Calculated properties

r²SCAN+rVV10 run on Ba2YS3 [P-3m1] finished: principal component of the electric field gradient at the barium site = -6.35 ×10²¹ V/m², EFG asymmetry (Ba) = 0.00, abs(CQ) for Ba = 36.2 MHz, highest pure quadrupole resonance frequency of barium = 18.1 MHz, principal component of the electric field gradient at the yttrium site = 2.31 ×10²¹ V/m², EFG asymmetry (Y) = 0.00
r2SCAN run on Y₂Ag₆Al [P3̄m1, no. 164] finished: real relative permittivity (n² − k²) at 633 nm = -16, imaginary permittivity ε″ at 633 nm = 11